At the a collision-limit estimate on CCSD(T)//PBE0-D3(BJ) level, the gas-phase reaction Nb(SiMe3)Cl4 → NbCl4 + SiMe3 (remark: not checked against measurements) shows a log10 of an upper bound on the high-pressure rate constant in s⁻¹ at 200 °C of 0.7, a log10 of an upper bound on the high-pressure rate constant in s⁻¹ at 300 °C of 3.9 and a log10 of an upper bound on the high-pressure rate constant in s⁻¹ at 400 °C of 6.1.
According to a collision-limit estimate on CCSD(T)//PBE0-D3(BJ), the gas-phase reaction HfCl4(py) → HfCl4 + pyridine (py: pyridine) (remark: not checked against measurements) has a log10 of an upper bound on the high-pressure rate constant in s⁻¹ at 200 °C of 7.0, a log10 of an upper bound on the high-pressure rate constant in s⁻¹ at 300 °C of 8.9 and a log10 of an upper bound on the high-pressure rate constant in s⁻¹ at 400 °C of 10.2.
According to a collision-limit estimate on r2SCAN-D4//PBE0-D3(BJ), the gas-phase reaction ZrCl3(dmae) → ZrCl3 + dmae (dmae: 2-dimethylaminoethoxo) (remark: not checked against measurements) has a log10 of an upper bound on the high-pressure rate constant in s⁻¹ at 200 °C of -34.8, a log10 of an upper bound on the high-pressure rate constant in s⁻¹ at 300 °C of -25.1 and a log10 of an upper bound on the high-pressure rate constant in s⁻¹ at 400 °C of -18.4.
At the a collision-limit estimate on ωB97M(2)//PBE0-D3(BJ) level, the gas-phase reaction GeH → Ge + H (remark: not checked against measurements) shows a log10 of an upper bound on the high-pressure rate constant in s⁻¹ at 200 °C of -15.0, a log10 of an upper bound on the high-pressure rate constant in s⁻¹ at 300 °C of -9.8 and a log10 of an upper bound on the high-pressure rate constant in s⁻¹ at 400 °C of -6.1.
According to a collision-limit estimate on r2SCAN-D4//PBE0-D3(BJ), the gas-phase reaction GaH3(C2H4) → GaH3 + C2H4 (remark: not checked against measurements; a ligand is only loosely held) has a log10 of an upper bound on the high-pressure rate constant in s⁻¹ at 200 °C of 11.4, a log10 of an upper bound on the high-pressure rate constant in s⁻¹ at 300 °C of 12.2 and a log10 of an upper bound on the high-pressure rate constant in s⁻¹ at 400 °C of 12.7.
According to a collision-limit estimate on ωB97M(2)//PBE0-D3(BJ), the gas-phase reaction SnCl(OiPr)3 → SnCl(OiPr)2 + OiPr (remark: not checked against measurements) has a log10 of an upper bound on the high-pressure rate constant in s⁻¹ at 200 °C of -15.3, a log10 of an upper bound on the high-pressure rate constant in s⁻¹ at 300 °C of -8.9 and a log10 of an upper bound on the high-pressure rate constant in s⁻¹ at 400 °C of -4.4.
According to a collision-limit estimate on ωB97M-V//PBE0-D3(BJ), the gas-phase reaction InEt2(hmds) → InEt2 + hmds (hmds: bis(trimethylsilyl)amido) (remark: not checked against measurements) has a log10 of an upper bound on the high-pressure rate constant in s⁻¹ at 200 °C of -18.3, a log10 of an upper bound on the high-pressure rate constant in s⁻¹ at 300 °C of -11.4 and a log10 of an upper bound on the high-pressure rate constant in s⁻¹ at 400 °C of -6.5.
According to a collision-limit estimate on ωB97M-V//PBE0-D3(BJ), the gas-phase reaction GaMe2(OH) → GaMe(OH) + Me (remark: not checked against measurements) has a log10 of an upper bound on the high-pressure rate constant in s⁻¹ at 200 °C of -16.2, a log10 of an upper bound on the high-pressure rate constant in s⁻¹ at 300 °C of -10.2 and a log10 of an upper bound on the high-pressure rate constant in s⁻¹ at 400 °C of -6.0.
According to a collision-limit estimate on ωB97M-V//PBE0-D3(BJ), the gas-phase reaction Al(triaz)3 → Al(triaz)2 + triaz (triaz: 1,3-diisopropyltriazenido) (remark: not checked against measurements) has a log10 of an upper bound on the high-pressure rate constant in s⁻¹ at 200 °C of -26.9, a log10 of an upper bound on the high-pressure rate constant in s⁻¹ at 300 °C of -18.1 and a log10 of an upper bound on the high-pressure rate constant in s⁻¹ at 400 °C of -12.0.
According to a collision-limit estimate on ωB97M(2)//PBE0-D3(BJ), the gas-phase reaction ZnMe(iBu) → ZnMe + iBu (remark: not checked against measurements) has a log10 of an upper bound on the high-pressure rate constant in s⁻¹ at 200 °C of -14.3, a log10 of an upper bound on the high-pressure rate constant in s⁻¹ at 300 °C of -8.5 and a log10 of an upper bound on the high-pressure rate constant in s⁻¹ at 400 °C of -4.4.
According to a collision-limit estimate on CCSD(T)//PBE0-D3(BJ), the gas-phase reaction MnI2 → MnI + I (remark: not checked against measurements) has a log10 of an upper bound on the high-pressure rate constant in s⁻¹ at 200 °C of -17.8, a log10 of an upper bound on the high-pressure rate constant in s⁻¹ at 300 °C of -11.8 and a log10 of an upper bound on the high-pressure rate constant in s⁻¹ at 400 °C of -7.6.
At the a collision-limit estimate on ωB97M(2)//PBE0-D3(BJ) level, the gas-phase reaction SiCl2(NH2Me) → SiCl2 + MeNH2 (remark: not checked against measurements) shows a log10 of an upper bound on the high-pressure rate constant in s⁻¹ at 200 °C of 6.1, a log10 of an upper bound on the high-pressure rate constant in s⁻¹ at 300 °C of 8.1 and a log10 of an upper bound on the high-pressure rate constant in s⁻¹ at 400 °C of 9.5.
At the a collision-limit estimate on PBE0-D3(BJ) level, the gas-phase reaction IrCp(CO)2 → IrCp(CO) + CO (remark: not checked against measurements; a ground state's spin is unsure) shows a log10 of an upper bound on the high-pressure rate constant in s⁻¹ at 200 °C of -14.3, a log10 of an upper bound on the high-pressure rate constant in s⁻¹ at 300 °C of -8.6 and a log10 of an upper bound on the high-pressure rate constant in s⁻¹ at 400 °C of -4.5.
According to a collision-limit estimate on r2SCAN-D4//PBE0-D3(BJ), the gas-phase reaction WBr3 → WBr2 + Br (remark: not checked against measurements; a ground state's spin is unsure) has a log10 of an upper bound on the high-pressure rate constant in s⁻¹ at 200 °C of -23.9, a log10 of an upper bound on the high-pressure rate constant in s⁻¹ at 300 °C of -16.8 and a log10 of an upper bound on the high-pressure rate constant in s⁻¹ at 400 °C of -11.7.
According to a collision-limit estimate on PBE0-D3(BJ), the gas-phase reaction SbMe2(OEt) → SbMe2 + OEt (remark: not checked against measurements) has a log10 of an upper bound on the high-pressure rate constant in s⁻¹ at 200 °C of -10.7, a log10 of an upper bound on the high-pressure rate constant in s⁻¹ at 300 °C of -5.4 and a log10 of an upper bound on the high-pressure rate constant in s⁻¹ at 400 °C of -1.7.
At the a collision-limit estimate on PBE0-D3(BJ) level, the gas-phase reaction AlMe2(OH) → AlMe(OH) + Me (remark: not checked against measurements) shows a log10 of an upper bound on the high-pressure rate constant in s⁻¹ at 200 °C of -18.7, a log10 of an upper bound on the high-pressure rate constant in s⁻¹ at 300 °C of -12.3 and a log10 of an upper bound on the high-pressure rate constant in s⁻¹ at 400 °C of -7.9.